Computed values

- MgHfRhPt intermetallic [F4̄3m]: r²SCAN calculated bandgap 0.00 eV
- C₁₄H₁₂F₂MgO₆ [P2₁/c]: r2SCAN+rVV10 me* along b 5.4 m₀, electron effective mass me* at 22° from c 8.1 m₀, electron effective mass along an axis tilted 6 degrees from [101] 17 m₀
- Sc₅MgAl₃ intermetallic [P6₃/mcm]: r²SCAN E_form -0.36 eV per atom
- CoPtZnAl intermetallic [F4̄3m]: r²SCAN average partial charge on cobalt by Bader partitioning -0.30 e, average partial charge on platinum by Bader partitioning -2.17 e, average partial charge on zinc by Bader partitioning 0.44 e, average partial charge on aluminum by Bader partitioning 2.03 e
- zirconium iridium silicide Zr₂Ir₃Si [R3̄m]: r²SCAN (remark: metallic, and in good metals electrons carry most of the heat) B/G 2.16, longitudinal sound velocity vL 5.39 km s⁻¹, S-wave velocity VS 2.88 km s⁻¹, Debye velocity 3.22 km s⁻¹, ΘD 379 K, minimum lattice thermal conductivity 0.97 W/mK
- yttrium gold oxide Y₄Au₂O [P2₁/m]: r²SCAN net magnetic moment μ 0.03 μB/atom
- HfNbSn [P4/nmm]: r²SCAN DOS at the Fermi level (SOC included) 0.43 per eV per atom
- sodium beryllium tin fluoride Na₂BeSnF₆ [P1]: r²SCAN E_form -2.96 eV per atom
- monobasic lead sulfate (Pb₂O(SO₄)) [C2/m]: r2SCAN + spin-orbit coupling magnitude of the valence-band spin splitting 0.00 meV, valence-band spin-splitting coefficient α 0.00 eV Å, conduction-band spin splitting 0.00 meV, k-linear conduction-band spin-splitting coefficient 0.00 eV Å
- SrPd₂Bi₂ intermetallic [C2/m]: HSE06 calculated bandgap 0.00 eV [experiment: SrPd2Bi2 (CaBe2Ge2 type, P4/nmm): band gap 0 eV (a metal, no gap)]
- La2YAlO [P4/mmm]: r²SCAN interband contribution to ε2 at 0.5 eV 14, interband contribution to ε2 at 0.75 eV 31, interband contribution to ε2 at 1 eV 26, interband contribution to ε2 at 1.25 eV 25, interband contribution to ε2 at 1.5 eV 34, interband contribution to ε2 at 2 eV 19
- Tb₃WO₉B [P6₃]: r²SCAN mean Tb Bader volume 13.5 Å³, mean W Bader volume 8.8 Å³, mean B Bader volume 1.4 Å³, mean O Bader volume 12.9 Å³